Simulation summary

crystal; symmetry; system; theory; remark; result
gas-phase dissociation ZnMe(NC4H8) → Zn(NC4H8) + CH3; -; ligand: pyrrolidino; r²SCAN-D4//ωB97X-D3(BJ); not checked against measurements; BDE at 0 K 2.96 eV
product complex of the gas-phase ligand exchange Pt(CH3)2(cod) + AlH3 → PtH(CH3)(cod) + AlH2(CH3); -; "singlet; cod: 1,5-cyclooctadiene"; ωB97X-D3(BJ); -; "S_rel (298 K, 1 bar, separated reactants as zero) -152.4 J/(mol K); length of the extra platinum-aluminum bond connecting the two reaction partners 2.51 Å; Mayer bond index of the additional Pt–Al bond joining the two reactants 0.39; length of the extra platinum-hydrogen bond connecting the two reaction partners 1.78 Å; Mayer bond index of the additional Pt–H bond joining the two reactants 0.42; overall charge on the first reactant's atoms by Hirshfeld (stockholder) partitioning 0.08 e"
a-InGaZnO4 (cooling rate 3 K/ps); -; "O atom (bonded to 1 In, 1 Ga and 1 Zn; 2.49 Å from the defect) at an O vacancy (charge +2; the missing O was bonded to 1 In, 1 Ga and 2 Zn; nearest metals Zn at 2.2 Å, In at 2.5 Å, Ga at 2.7 Å, Zn at 3.0 Å and In at 3.5 Å)"; DFT-r2SCAN; "not checked against measurements; a learned potential made the glass; includes a lasting rearrangement of the glass; without the cell's charged background, about 0.2 eV higher per unit of positive charge; with the core hole its sign may differ"; "ΔE_B(O 1s, initial state) with respect to the pristine-film O average -0.01 eV; change in the atom's initial-state O 1s binding energy on introducing the defect 0.22 eV"
polar orthorhombic HfO2; Pca21, #29; Cu interstitial (Cu_i), Δμ_i = 0 for all elements, relative to the elemental phases; DFT-HSE06; "a lower state may be missing; not checked against measurements"; "formation energy (E_F = E_g/2) 3.57 eV; most stable charge state with the Fermi level at midgap 1 e; defect formation energy of the +3 charge state for E_F at the valence band edge -1.84 eV; defect formation energy of the +2 charge state for E_F at the valence band edge -1.53 eV; defect formation energy of the +1 charge state for E_F at the valence band edge 0.53 eV; defect formation energy of the -1 charge state for E_F at the valence band edge 10.07 eV"